Simulation summary

Task: estimate the DFT-r2SCAN result for the Ru_Al-N_i pair in aluminum (Al) (Fm-3m, cubic) (supercell of 108 sites, pair distance 3.45 Å, 2 shared host neighbours, N with 4 neighbouring Al).
Answer: shortest N-Al distance 1.83 Å

Q: What does DFT-r2SCAN give for interstitial N at the Σ5 (210)[001] symmetric tilt grain boundary in CsCl-type RuAl (0.84 solute atoms per nm²)?
A: The shortest N-Al distance is 1.87 Å, the shortest N-Ru distance is 2.08 Å and the expansion normal to the boundary, relative to the clean one is 0.06 Å.